crystal & space group & theory & specific surface energy [J/m^2] \\
\hline
MnSc$_6$Sb$_2$ (21-30) surface & P-62m, No. 189 & r²SCAN & 1.1 \\